Simulation summary

LaSc3N (Pm-3m, No. 221), O_N center, dopant: O, 25%
functional: r²SCAN
DOS near EF (about ±0.4 eV): 1.026 states/eV per atom

Nb4CN (P21/m, No. 11)
functional: r2SCAN+rVV10
DOS near EF (about ±0.4 eV): 0.410 states/eV per atom

Al2NP (R-3m, No. 166), C_N center, dopant: C, 25%
functional: PBE
DOS near EF (about ±0.4 eV): 0.200 states/eV per atom

Si5C4Ge (Imm2), B substituting for C (site 1 of 2), 12.5% B
functional: PBEsol
DOS near EF (about ±0.4 eV): 0.049 states/eV per atom

corundum-type V2O3 (R-3c, No. 167), v_O (q = 0) center, 40-atom supercell
functional: PBE
DOS near EF (about ±0.4 eV): 0.859 states/eV per atom
net magnetic moment of the simulation cell (spin only): 0.004 μ_B
maximum site-projected spin moment: 1.125 μ_B

B2 AlIr (Pm-3m, No. 221), V_Al (q = 0) center, 32-atom supercell
functional: PBE
remark: doubtful
DOS near EF (about ±0.4 eV): 0.134 states/eV per atom

Fe7Co (Im-3m)
functional: PBE
DOS near EF (about ±0.4 eV): 0.743 states/eV per atom
spin polarisation of the electronic states near the Fermi level: 7.76 %
maximum site-projected spin moment: 2.522 μ_B

R8 Ge (R-3, No. 148)
functional: r²SCAN
DOS near EF (about ±0.4 eV): 0.115 states/eV per atom